Formula & Space group & System & Functional & Remark & Result \\
\hline
β-platinum dioxide(001) slab & - & 4.7 Å thin film & DFT-r2SCAN & - & γ_surf 2.68 J/m^2 \\
Mg2Zn3S4Se & Cm & V_S^{0} (site 3 of 4), 30-atom simulation cell, with respect to the elemental phases & DFT (LDA) & doubtful: it includes the strain energy of another functional's geometry & defect formation energy 4.43 eV \\
rutile germanium dioxide & P4_2/mnm & W_Ge, 1/16 substitution & DFT-PBEsol & doubtful & net magnetic moment of the simulation cell (spin only) 0.361 μB; highest spin moment of any atom 0.142 μB \\
FeCoSi(10-10) slab & P-62m & 5.1 Å thin film & DFT-PBEsol & - & magnetic moment 0.95 Bohr magnetons per atom \\
Y3Au5(10-10) slab & P-62m & 6.3 Å thin film & N12 & - & work function Φ 3.27 eV \\
Pt3AgCu2Al2 & Pmmm & Cd_Cu, 1/8 substitution & SOGGA & - & substitution energy 0.66 eV \\
Pb2RuBiO6(001) slab & P2_1/c & 12.5 Å thin film & DFT-PBEsol & not the ground state & γ_surf 0.62 J/m^2 \\
KLi2Sb & R3m & Sn substituting for Sb, 1 in 8 & DFT-HSE06 & doubtful & net magnetic moment of the simulation cell (spin only) 0.000 μB; highest spin moment of any atom 0.000 μB \\
CaLaZn(100) slab & I4mm & 3.6 Å thin film & r2SCAN+SOC & doubtful: it includes the strain energy of another functional's geometry & γ_surf 0.91 J/m^2 \\
PtPd2Au(11-20) slab & C2/m & 4.2 Å thin film & DFT-HSE06 & - & work function Φ 4.85 eV \\
HfZr2 & P6/mmm & - & r2SCAN+SOC & - & E_f -0.04 eV atom⁻¹ \\
CaMg2S3(010) slab & Immm & 5.4 Å thin film & DFT-HSE06 & - & ionization potential 5.94 eV \\
Ti8C3P2N3 & P-3m1 & - & MACE-MPA-0 (machine-learned potential) & - & C44 189.8 GPa; Hill-averaged Poisson ratio 0.238 \\
Hg3Zn2Te5 & Imm2 & - & DFT-HSE06 & - & computed direct band gap 0.656 eV \\
HfRuPdGa & I-4m2 & - & HSEsol & - & computed bandgap energy 0.00 eV \\
In2AlBSb4 & P1 & V_B^{0}, periodic cell with 32 atoms & DFT-PBEsol & - & density of states within about 0.4 eV of the Fermi energy 0.185 states/eV per atom \\
FrRb3Te2 & P-4m2 & neutral Rb vacancy (site 3 of 3), 24-atom cell, from the pure elements & DFT (LDA) & doubtful: it includes the strain energy of another functional's geometry & defect formation energy 2.76 eV \\
NbIr & P4/mmm & Sn substituting for Ir, 1 in 16 & DFT-HSE06 & doubtful: it includes the strain energy of another functional's geometry & substitution energy 0.40 eV \\
Co4Pt5Ni4(100) slab & I4/m & 9.4 Å thin film & DFT-PBEsol & - & work function Φ 4.87 eV \\
BaCaAs2(11-20) slab & P-6m2 & 14.2 Å thin film & DFT (LDA) & doubtful: it includes the strain energy of another functional's geometry & γ_surf 0.81 J/m^2 \\
B2 ruthenium aluminide & - & Lu_Ru, 1/16 substitution & DFT-PBEsol & - & density of states within about 0.4 eV of the Fermi energy 0.756 states/eV per atom \\
Sr2Zn3Ga4Ge & P-4m2 & Ge_Ga^{0} (site 3 of 3), 30-atom simulation cell, with respect to the elemental phases & DFT-PBEsol & - & defect formation energy 0.09 eV \\
Y4SnC2Bi(11-20) slab & P-6m2 & 5.4 Å thin film & HISS & - & computed bandgap energy 0.00 eV \\
Pd3Ag & P63/mmc & (0001) surface, 9.1 Å film & DFT-r2SCAN & - & nearest-neighbor distance averaged over all atoms 2.775 Å; extent of the slab's atomic coordinates along the surface normal 7.069 Å; shortest interatomic distance 2.764 Å \\